Formula, Space group, System, Functional, Remark, Result
TiCu2Al, Fm-3m, +2% biaxial strain in the (110) plane, EAM (force field), -, lowest zone-centre optic mode frequency (negative when imaginary) 135.3 cm⁻¹
Ca5O6V, "C2/m, no. 12", -, MACE-MPA-0 (machine-learned potential), not the ground state, V/N 13.5 Å³ per atom
Ti4GeC2Sb, P-6m2, -, DFT-PBEsol, -, intrinsic resistivity at 300 K 20.5 μΩ-cm
ordered Zr0.75Ti0.25S2, "R-3m, no. 166", -, r²SCANh, -, computed E_g^dir 1.341 eV
ZrPd2Ga, P63/mmc, -, DFT-r2SCAN, -, "theoretical density 9.102 g/cm³; ⟨d_NN⟩ 2.651 Å; a-axis lattice constant 4.294 Å; lattice parameter c 8.541 Å; ⟨d_NN⟩ (Zr site, 8-fold coordination) 2.853 Å"
AuBaBiSr, "F-43m, no. 216", -, DFT (LDA), -, V/N 31.3 Å³ per atom
CrIrRu5Ti, "Amm2, no. 38", -, AM05, -, N(E) within ~0.2 eV of E_F 1.020 states/eV per atom
SrPdF6, Fm-3m, -, GW (G₀W₀@r²SCAN), -, computed E_g^dir 6.615 eV
CuHf2Sn, "P4/mmm, no. 123", -, optPBE-vdW, without LO-TO splitting, maximum zone-center phonon frequency (no LO-TO splitting) 188 cm⁻¹
SrMgTe2, R-3m, -, DFT-PBEsol, -, electron effective mass m* 0.36 m_e
MoRu2Si, P4/mmm, -, DFT (LDA), -, N(E) within ~0.2 eV of E_F 0.588 states/eV per atom; average electron speed at the Fermi level 5.283 10⁵ m/s; arithmetic mean of the Voigt and Reuss shear moduli 152.1 GPa; Hill-averaged Young's modulus 392.2 GPa; elastic stiffness coefficient c11 549.9 GPa; elastic stiffness coefficient c12 143.9 GPa
BaCa2S3, Immm, -, HSEsol, -, computed bandgap energy 3.05 eV